Calculated properties

gallium nitride (GaN), P-vacancy pair (P_N–v_N), charge +1, atom: Ga with 2 N at 1.95 to 1.96 Å and 1 P at 2.22 Å, 1.7 Å from the defect
functional: r2SCAN meta-GGA
ground-state partial charge on gallium from Bader analysis: 0.92 e
Ga Bader charge variation ΔQ with respect to the perfect lattice: -0.69 e

bare amorphous InGaZnO4 substrate, surface Ga atom (bonded to 3 O, and to N of the adsorbate; 1.9 Å below the adsorbate-free surface's top heavy atom) beside intact adsorbed Ta(NMe2)5, coverage = 0.86/nm2
functional: r2SCAN on r2SCAN+rVV10 geometries
remark: one small patch, and a learned potential made the glass; partly dissociated, with a bond stretched by over 18%; at best metastable, as a reacted form is lower; a bond of the surface opens
Bader effective charge of gallium in the ground state: 1.79 e
Ga Bader charge (core-hole state, incl. hole charge): 2.15 e

hydroxylated (010) surface of β-Ga2O3 with OH densities of 5.8 nm⁻² (terminal) and 5.8 nm⁻² (bridging), surface Ga atom (bonded to 6 O; 3.2 Å below the surface's top heavy atom; one of 4 alike)
functional: r2SCAN on r2SCAN+rVV10 geometries
Bader effective charge of gallium in the ground state: 2.00 e
Ga Bader charge (core-hole state, incl. hole charge): 2.41 e

gallium arsenide (GaAs), Na-for-Ga substitution (Na_Ga), charge -2, atom: Ga with 4 As at 2.39 to 2.48 Å, 4.0 Å from the defect
functional: r2SCAN meta-GGA
ground-state partial charge on gallium from Bader analysis: 0.66 e
Ga Bader charge variation ΔQ with respect to the perfect lattice: -0.01 e